{"compound": "C2H2 on am-HfO2 with a surface OH concentration of 6.7×10¹⁴ cm⁻²", "system": "molecularly adsorbed at 0.84 per nm²", "method": "rev-vdW-DF2//r2SCAN+rVV10", "remark": "not checked against measurements; one small patch, and a learned potential made the glass", "adsorption energy (negative if bound) [eV]": -0.47}
{"compound": "COS adsorbed on hydroxylated α-quartz SiO2(0001) with 9.7 geminal OH groups per nm²", "system": "molecularly adsorbed at 0.70 per nm²", "method": "ωB97M-V//r2SCAN+rVV10", "remark": "the same calculation in r2SCAN+rVV10 missed its lab check", "adsorption energy (negative if bound) [eV]": -0.25}
{"compound": "adsorbed NH3 on W(110)", "method": "optB88-vdW//rev-vdW-DF2", "remark": "the same calculation in rev-vdW-DF2 missed its lab check", "adsorption energy (negative if bound) [eV]": -1.20}
{"compound": "CdMe2 adsorbed on hydroxylated α-Al2O3(0001), with 15.3 bridging OH per nm²", "system": "molecularly adsorbed at 0.73 per nm²", "method": "r2SCAN+rVV10", "remark": "not checked against measurements", "adsorption energy (negative if bound) [eV]": -0.79}
{"compound": "MeOH adsorbed on Si(100)-(2×1), with one Cl on each dimer atom", "system": "molecularly adsorbed at 0.85 per nm²", "method": "RPA+rSE@PBEsol//r2SCAN+rVV10", "remark": "not checked against measurements", "adsorption energy (negative if bound) [eV]": -0.23}
{"compound": "NH3 on the chlorinated rutile TiO2(110) surface carrying 2.6 terminal and 2.6 bridging Cl atoms per nm²", "system": "molecularly adsorbed at 0.87 per nm²", "method": "r2SCAN+rVV10", "remark": "not checked against measurements; depends on the slab's thickness", "adsorption energy (negative if bound) [eV]": -1.61}
{"compound": "trimethyl(pyrrolidino)silane adsorbed on β-Si3N4(0001) with 6.0 NH2 and 6.0 NH per nm²", "system": "coverage 0.67 per nm², intact", "method": "rev-vdW-DF2//r2SCAN+rVV10", "remark": "not checked against measurements", "adsorption energy (negative if bound) [eV]": -0.59}
{"compound": "SiH4 on NH-terminated TiN(111), with 1 ML NH in the next-layer N sites", "system": "molecularly adsorbed at 1.08 per nm²", "method": "vdW-DF2", "remark": "not checked against measurements; an idealized termination", "adsorption energy (negative if bound) [eV]": -0.21}